{"formula": "elementary step cyclo[C(CH)CHCHCHCH]* + O* -> cyclo[C(C)CHCHCHCH]* + OH* on the Ir(111) surface", "xc": "harmonic transition-state theory on optB88-vdW//rev-vdW-DF2", "remark": "the same calculation in rev-vdW-DF2 missed its lab check on barriers", "log10 of the forward rate constant in s⁻¹ (200 °C, per site at unit coverages)": -0.2, "log10 of the forward rate constant in s⁻¹ (300 °C, per site at unit coverages)": 2.2, "log10 of the forward rate constant in s⁻¹ (400 °C, per site at unit coverages)": 3.9, "log10 of the backward rate constant in s⁻¹ (300 °C, per site at unit coverages)": 4.8}
{"formula": "intermetallic LiPd2Sn", "sg": "Fm-3m", "xc": "LAK", "remark": "not checked against measurements; the lattice has imaginary phonons at 295 K in one or more functionals", "ballistic conductance per area (across the (001) plane) [×10¹⁵ S/m²]": 0.907, "ballistic conductance per area (across the (110) plane) [×10¹⁵ S/m²]": 0.899, "ballistic conductance per area (across the (111) plane) [×10¹⁵ S/m²]": 0.919, "ballistic conductance per area (mean over all planes) [×10¹⁵ S/m²]": 0.907}
{"formula": "gaseous TiCl2Br2⁺", "case": "doublet, cation of: dibromodichlorotitanium", "xc": "ωB97X-D3(BJ)", "zero-point energy [eV]": 0.136, "lowest harmonic wavenumber [cm-1]": 69, "highest harmonic wavenumber [cm-1]": 587}
{"formula": "Si2(ads) on Mo(321)", "xc": "optB88-vdW//rev-vdW-DF2", "remark": "the same calculation in rev-vdW-DF2 missed its lab check; an adsorbate's atoms are at most weakly bonded to each other", "formation energy (against SiH4(g) and H2(g)) [eV]": -3.08}
{"formula": "Cl⁻ formation from gas-phase BeCl by electron attachment with loss of atomic Be", "xc": "r²SCAN-D4//ωB97X-D3(BJ)", "remark": "not checked against measurements", "thermochemical threshold energy at 0 K [eV]": 0.77}
{"formula": "amorphous organosilica (SiCOH) with a quarter of its siloxane linkages replaced by Si-CH2-Si (represented by Si32C16O48H32)", "case": "reaction Si-O + NH3 → Si-NH2 + H-O of one molecule with one Si-O bond, one representative site, d(Si–O) = 1.64 Å, ∠Si–O–Si = 131°, attacked Si bound to 2 O + 2 C, leaving O to 2 Si", "xc": "PBE0-D3(BJ) on r²SCAN+rVV10 geometries", "remark": "barely checked against measurements; the glass is a bond-switching model; probably about 0.2 eV too low, to judge by coupled cluster on molecules", "transition-state energy (relative to the free gas and the empty glass) [eV]": 2.05, "activation barrier (from the molecule's lowest state beside the bond) [eV]": 2.32}
{"formula": "alpha-quartz GeO2", "case": "Y_Ge center", "xc": "r²SCAN", "distance from the Y atom to its nearest neighbour, O (charge +3) [Å]": 2.02, "displacement of the Y atom from the lattice site (charge +3) [Å]": 2.00, "distance from the Y atom to its nearest neighbour, O (charge +1) [Å]": 2.09, "displacement of the Y atom from the lattice site (charge +1) [Å]": 1.52, "distance from the Y atom to its nearest neighbour, O (charge 0) [Å]": 2.08, "displacement of the Y atom from the lattice site (charge 0) [Å]": 0.71}
{"formula": "atomic bromine adsorbed as a layer on Rh(111)", "case": "cell cross-section 1.01 nm^2", "xc": "RPBE//rev-vdW-DF2", "mean formation energy per adsorbate (8.9 per nm², against Br2(g)) [eV]": -0.97, "mean formation energy per adsorbate (10.9 per nm², against Br2(g)) [eV]": -0.53, "mean formation energy per adsorbate (11.9 per nm², against Br2(g)) [eV]": -0.38}
{"formula": "gas-phase ion-pair formation e⁻ + SnMeF2 → SnMeF⁺ + F⁻ + e⁻", "xc": "r²SCAN-D4//ωB97X-D3(BJ)", "remark": "not checked against measurements", "thermochemical threshold energy at 0 K [eV]": 8.99}
{"formula": "lithium copper germanide (LiCu2Ge)", "sg": "Fm-3m", "case": "monocrystalline, zero surface specularity, mean over crystallographic orientations", "xc": "r²SCAN + a Boltzmann size-effect model", "remark": "not checked against measurements; its bulk resistivity comes from a calculation that missed its lab check", "thin-film resistivity at 295 K (5 nm thick) [μΩ cm]": 15.8, "thin-film resistivity at 295 K (10 nm thick) [μΩ cm]": 11.6, "thin-film resistivity at 295 K (20 nm thick) [μΩ cm]": 9.34, "thin-film resistivity at 295 K (50 nm thick) [μΩ cm]": 7.91}
{"formula": "zinc-blende GaAs", "sg": "F-43m", "case": "Re on Ga's site, neutral, 1e20 defects/cm³, 300 K, relaxation-time approximation", "xc": "r²SCAN + T-matrix and Boltzmann transport", "remark": "this method missed its lab check", "phonon frequency (below which 50% of the heat is carried) [THz]": 1.6, "phonon mean free path (below which 50% of the heat is carried) [nm]": 140}
{"formula": "a free-standing (001) film of 6 cation layers cut from polar orthorhombic (Pca21) HfO2", "case": "polar axis c, 1×2 cell, with 2 × (OH⁻ added on the positive face and H⁺ added on the negative face), doped with 2 Nd for Hf and 1 O vacancy per 52 Å² cell, dopants in the middle layers", "xc": "r²SCAN+rVV10", "remark": "not checked against measurements; the doped film is only metastable; sensitive to the arrangement of H; the k-mesh can miss a band edge; 4f levels left out", "ionisation energy (polarization's positive face) [eV]": 6.58, "ionisation energy (polarization's negative face) [eV]": 7.00, "electron affinity (polarization's positive face) [eV]": 2.35, "electron affinity (polarization's negative face) [eV]": 2.77, "theoretical band gap (counting any surface states) [eV]": 4.23}
{"formula": "gas-phase dissociative electron attachment e⁻ + CH2SiMe3 → CH3Si(CH2)CH3 + CH3⁻", "case": "parent molecule: trimethylsilylmethyl radical", "xc": "CCSD(T)//ωB97X-D3(BJ)", "remark": "not checked against measurements", "thermochemical threshold energy at 0 K [eV]": 2.21}
{"formula": "hexagonal WC", "sg": "P-6m2", "case": "r2SCAN structure", "xc": "LAK", "ballistic conductance per area (across the (0001) plane) [×10¹⁵ S/m²]": 0.190, "ballistic conductance per area (across the (10-10) plane) [×10¹⁵ S/m²]": 0.202, "ballistic conductance per area (across the (11-20) plane) [×10¹⁵ S/m²]": 0.202, "ballistic conductance per area (across the (10-11) plane) [×10¹⁵ S/m²]": 0.210}
{"formula": "hydrogen interstitial defect in amorphous In-Ga-Zn oxide of metal composition In:Ga:Zn = 3:1:1", "case": "in charge state -1, bonded as H–O(Zn)(In)2 with O–Zn 2.10 Å and O–In 2.21, 2.30 Å, next O 2.17 Å from H", "xc": "r²SCAN", "remark": "a learned potential made the glass; this method's wavenumbers just missed their lab check", "harmonic O-H stretch wavenumber [cm-1]": 3684, "O-H bond length [Å]": 0.968, "Bader charge of H [e]": 0.58}
{"formula": "Si(110):H (1 H per top Si)", "case": "etch step (*Si)(*SiH)2SiH + CF3(g) → (*Si)(*SiH)2Si• + CHF3(g) (CF3• taking H), supercell cross-section 1.25 nm²", "xc": "transition-state theory on rev-vdW-DF2//r²SCAN+rVV10", "remark": "r2SCAN+rVV10 missed its lab check on barriers; semilocal DFT tends to lower or remove radicals' barriers", "log10 of the rate of crossing the barrier in s⁻¹ (from the gas at 1 Torr, per free site, 250 °C)": 4.1, "log10 of the rate of crossing the barrier in s⁻¹ (from the gas at 1 Torr, per free site, 600 °C)": 3.7}
{"formula": "bare ruthenium(0001)", "case": "H2 adsorbed on a full inhibitor layer of methanesulfonic acid (bound by MeSO3H → CH3SO3* + ½ H2; 5.7 per nm²), simulation cell cross-section 1.57 nm²", "xc": "rev-vdW-DF2//r²SCAN+rVV10", "remark": "r2SCAN+rVV10 missed its lab check on layers' densities and losses; the reference surface relaxed to a lower form", "molecular adsorption energy (negative if bound) [eV]": -0.61}
{"formula": "Al", "sg": "Fm-3m", "case": "free-standing 2.96 nm thick (110) film, 21 atomic layers", "xc": "r²SCAN", "remark": "not checked against measurements", "excess energy over the bulk crystal (0 K) [eV/atom]": 0.076, "excess energy per nominal surface area (0 K) [J/m²]": 1.13}
{"formula": "a-In–Ga–Zn–O with cation ratio In:Ga:Zn = 4:2:3", "case": "H atom (neighbours Zn at 1.78 Å (which has 4 O); nearest O at 2.09 and 2.16 Å) with the most spin in its sphere at interstitial H (charge 0; as H on metal; nearest metals Zn at 1.8 Å, Ga at 2.6 Å, Zn at 2.8 Å, In at 2.8 Å and In at 3.1 Å)", "xc": "HSE06 on r²SCAN geometries", "remark": "a learned potential made the glass; the structure isn't a minimum in HSE06; this form is never the stable one in HSE06", "isotropic ¹H hyperfine coupling [MHz]": 1035, "principal ¹H hyperfine value (smallest in size) [MHz]": 1031, "principal ¹H hyperfine value (middle in size) [MHz]": 1036, "principal ¹H hyperfine value (largest in size) [MHz]": 1038}
{"formula": "N_O defect in amorphous InGaZnO4 with a low mass density of 4.75 g cm⁻³", "case": "threefold O site in the pristine host, with Ga at 1.82 Å and In at 2.06 and 2.11 Å", "xc": "r²SCAN", "remark": "a learned potential made the glass; not checked against measurements, and a related check on crystals missed; one site in one model", "transition level above valence band (+1/-1) [eV]": 1.11}
{"formula": "amorphous In-Ga mixed oxide with a molar In-to-Ga ratio of 1:2", "case": "O atom (bonded to 1 In and 3 Ga; to 3 Ga without the defect; 3.77 Å from the defect) at interstitial H (charge -1; as a hydroxyl; nearest metals Ga at 2.4 Å, In at 2.5 Å, In at 2.8 Å, Ga at 2.9 Å and Ga at 3.0 Å)", "xc": "HSE06 on r²SCAN geometries", "remark": "such values missed their lab check; a learned potential made the glass; it may ionize in a larger cell; metals trap two of the electrons, and in HSE06 such forms are almost never as stable as charge +1", "quadrupole coupling C_Q of ¹⁷O [MHz]": 4.38}
{"formula": "W((CH3)3CN)2(N(CH3)2) adsorbed on W(110)", "xc": "rev-vdW-DF2", "longest C-N bond length within the adsorbate [Å]": 1.51}
{"formula": "Ga2O3 with an amorphous structure", "case": "O atom (bonded to 3 Ga; 2.66 Å from the defect) at an O vacancy holding two H (charge 0; as two H on metals; the missing O was bonded to 3 Ga; nearest metals Ga at 1.7 Å, Ga at 1.9 Å, Ga at 2.1 Å, Ga at 2.9 Å and Ga at 3.2 Å)", "xc": "r²SCAN", "remark": "not checked against measurements; a learned potential made the glass; with the core hole its sign may differ", "initial-state O 1s binding-energy shift (relative to its element's mean in the defect-free film) [eV]": -0.46, "initial-state O 1s binding-energy shift (relative to the same atom without the defect) [eV]": 0.06}
{"formula": "the gas-phase dissociative ionization e⁻ + NiCl2(NHMe2) → NiCl2 + HNMe2⁺ + 2 e⁻", "xc": "B2GP-PLYP-D3(BJ)//ωB97X-D3(BJ)", "remark": "not checked against measurements", "thermochemical threshold energy at 0 K [eV]": 9.68}